compound; space group; case; theory; remark; result
cubic TaMnSb (tantalum manganese antimonide); F-43m, cubic; (110) surface plane; DFT (r2SCAN); -; work function 4.40 eV
orthorhombic Mn2AlO6 (manganese aluminum oxide); Pbcn, orthorhombic; (131) surface plane; DFT (r2SCAN); -; surface energy σ 1.24 J m⁻²
tetragonal CeNiGe3 (cerium nickel germanide); I4mm, tetragonal; (100) surface plane; RPBE; relaxed again to a volume 11% larger than its try's; CH3 adsorption energy (RPBE) 0.83 eV
orthorhombic Ca3SiO; Pnma, orthorhombic; -; hybrid DFT (HSE06); -; net spin moment 0.00 μB/atom
monoclinic Rb2CeS3 (rubidium cerium sulfide); C2/m, monoclinic; -; hybrid DFT (HSE06); -; calculated lowest direct bandgap 2.22 eV
monoclinic CaMgGaTaO6; Pc, monoclinic; (010) surface plane, against: SiC; band alignment (HSE06, as a correction to r2SCAN); about 1.4 eV more on a face of like energy; HSE06 conduction band offset relative to cubic SiC 1.35 eV
hexagonal Sr3Ag2S4 (strontium silver sulfide); P63mc, hexagonal; -; the study of doping limits (r2SCAN+rVV10, against HSE06's band edges); -; "p-type pinning energy relative to the VBM 0.32 eV; upper limit of the Fermi level under n-type doping, measured down from the CBM 1.01 eV; lower of the n-type and p-type doping limits 0.32 eV"
ZnTa2O6; P-31m; -; DFT (r2SCAN); -; "ρ 8.35 g/cm³; energy relative to competing phases 95 meV per atom; cohesive energy E_c 6.52 eV atom⁻¹"
tetragonal Ga4RhN5 (gallium rhodium nitride); P-4m2, tetragonal; (001) surface plane; DFT (r2SCAN); -; surface energy σ 1.34 J m⁻²
Co4Sc3Cr2V3O16; P21; -; DFT (r2SCAN); -; "ρ 4.82 g/cm³; energy relative to competing phases 38 meV per atom"
Mg4In2N; Cmmm; -; DFT (r2SCAN); -; bulk modulus B 66 GPa
cubic PtSiS; P213, cubic; -; PBEsol, with faces that a learned potential relaxed and DFT didn't; -; E_f (5 nm NP, from slabs relaxed by MLIP, not DFT) -0.565 eV atom⁻¹